Calculated properties

1. clean (111) surface of copper, surface Cu atom (bonded to 9 Cu, and to O of the adsorbate; 0.1 Å above the adsorbate-free surface's top heavy atom) beside intact adsorbed EtCOOH, adsorption density 1.14 nm⁻²: RPBE ΔSCF on r²SCAN+rVV10 geometries (remark: its lab check passed, but had no case like this) Fermi-referenced Cu 2p3/2 XPS binding energy calibrated to a single measured peak 932.47 eV, Cu 2p3/2 core-level shift with respect to the substrate line -0.34 eV